Simulation summary

orthorhombic Cd₅Se₅TeZn in Pmm2, neutral V(Cd) center (site 3 of 5), 24-atom host supercell, chemical potentials taken from the elemental phases | DFT (r2SCAN) | formation energy E_f: 2.74 eV
orthorhombic AlPS₂Se₂ in P222, neutral V(S) center, 24-atom host supercell, chemical potentials taken from the elemental phases | r2SCAN+D3(BJ)-ATM (remark: doubtful: it includes the strain energy of another functional's geometry) | formation energy E_f: 2.10 eV
monoclinic Ga₂Sr₅ (001) in C2/c, slab thickness = 8.1 Å | DFT (LDA) | vacuum work function: 1.89 eV
monoclinic AsFeO₄ (001) in P2₁/c, slab thickness = 11.0 Å | r2SCAN+rVV10 (remark: not the ground state; doubtful: it includes the strain energy of another functional's geometry) | γ_surf: 1.55 J m⁻²